Simulation summary

[DFT (r2SCAN)] Zn2BiSb3 [#14]: energy of formation = -0.03 eV per atom
[DFT (r2SCAN)] La2AcTaNb2O12 [#9]: energy of formation = -3.44 eV per atom
[DFT (r2SCAN)] TiAlGe [#65]: energy of formation = -0.34 eV per atom
[r²SCAN+rVV10] K3LiMg2Ge2O8 [#29]: energy of formation = -2.26 eV per atom